Simulation summary

With DFT-r2SCAN, we obtain for Ti impurity at the hcp-Ru Σ13(314̄0)[0001] STGB (substituting for Ru 0.9 Å from the boundary plane, one solute atom per 0.83 nm²) (remark: this method missed its lab check) an E_seg vs. substitutional solute in bulk Ru (E_seg < 0: segregation favored) of -0.47 eV.